DFT results

crystal  space group  system  functional  remark  result
Sc2C  P-3m1  Mg substituting for Sc, 1 in 18  r²SCAN  -  energy of substitution 0.98 eV
scandium tungsten antimonide (Sc₆WSb₂)  P31m  V_Sc[0] defect (11-fold site), 27-atom supercell, elemental reference states  optB88-vdW  doubtful: it includes the strain energy of another functional's geometry  defect formation enthalpy ΔHf 2.42 eV
Ta2Si  I4/mcm  Cd substituting for Ta, 1 in 16  r2SCAN+rVV10  -  energy of substitution 2.51 eV
Co-Pt-Cu compound Co₃Pt₄Cu  P4/mmm  (110) surface plane, film 7.6 angstroms in thickness  EAM (force field)  -  surface energy 2.53 J/m²
Hg₄SeS₃  Cm  -  r²SCAN  -  Debye temperature (elastic) 152.4 K
Bi₂PoSe₂  R3m  -  HSE06+D3(BJ)  -  electron band mass 0.13 mₑ
CuGe₃As₄  Pmn2₁  Ga_As defect (site 1 of 3), 1 in every 16 substituted  HSE  -  DOS near EF (about ±0.4 eV) 0.254 states/eV per atom
vanadium tantalum oxide (VTaO₄)  P2₁/c  -  HSE  -  maximum local spin moment 1.671 Bohr magnetons
calcium nickel carbide (Ca₂NiC₂)  P-3m1  -  GGA-PBEsol  -  V/N 16.8 A^3/atom
Ag₃SbTe₄  C2/m  -  GGA-PBEsol  -  DOS near EF (about ±0.4 eV) 0.436 states/eV per atom
FeRh4Si2  R-3m  (0001) surface, 6.6 Å film  GGA-PBEsol  -  work function φ 4.55 eV
BaTiNiAs2  I-4m2  (100) surface, 6.0 Å film  GGA-PBEsol  -  work function φ 3.75 eV
cobalt diselenide  -  (100) film, ~9 Å thick, outermost Se replaced by Te  GGA-PBEsol  -  mean distance to the closest neighbouring atom 2.306 Å; height difference Δz between the highest and lowest atoms 7.891 Å; minimum distance d_min from a substitution site to any atom in the rest of the slab 2.452 Å
BaRhO₆I  P312  (11-20) surface plane, film 10.5 angstroms in thickness  r²SCAN  -  ionization energy 5.50 eV
Ti₄GeSb₇  Pm  -  HISS  -  DOS near EF (about ±0.4 eV) 0.272 states/eV per atom
Y-Pt-Pd-In compound YPtPdIn  F-43m  (110) surface plane, film 4.7 angstroms in thickness  r²SCAN  -  work function φ 3.30 eV